At the HSE06 level, a Pt<sub>Co</sub> center in SrCoRuGe<sub>2</sub> in I-4m2, tetragonal (1 in every 5 substituted) shows an energy of substitution of -2.12 eV. According to LDA, Ti4ZnGa11 in P4mm has a near-Fermi-level density of states (DOS, window half-width ≈ 0.4 eV) of 0.320 states/eV per atom. At the SOGGA level, K<sub>2</sub>MgSnTe<sub>4</sub> in I-42m, tetragonal shows a hole effective mass m<sub>h</sub>* harmonically averaged over directions of 0.560 m₀, a G<sub>VRH</sub> of 12.33 GPa, an E<sub>VRH</sub> of 30.65 GPa, an elastic stiffness coefficient c<sub>11</sub> of 33.92 GPa and an elastic stiffness coefficient c<sub>12</sub> of 11.83 GPa. At the r2SCAN+SOC level, Hf<sub>2</sub>NbWC<sub>4</sub>(010) surface in C2/m, monoclinic (film thickness 7.9 Å) shows a computed band-gap energy of 0.00 eV. According to PBEsol+SOC, a Sb<sub>Ru</sub> center in Heusler NbRu<sub>2</sub>Al (x_Sb = 25%) has a near-Fermi-level density of states (DOS, window half-width ≈ 0.4 eV) of 0.499 states/eV per atom. According to PBEsol, Li<sub>4</sub>Ga<sub>4</sub>S<sub>4</sub>TeSe<sub>3</sub> in P1, triclinic has a formation enthalpy of -0.92 eV atom⁻¹. According to LDA, a Si<sub>C</sub> center in TiTaC<sub>2</sub> in I4<sub>1</sub>/amd, tetragonal (1 in every 16 substituted) has a near-Fermi-level density of states (DOS, window half-width ≈ 0.4 eV) of 0.306 states/eV per atom. According to r2SCAN, Zr<sub>3</sub>TiCu<sub>2</sub>Au<sub>6</sub> in I4mm, tetragonal has a magnetic moment of 0.13 μ_B/atom.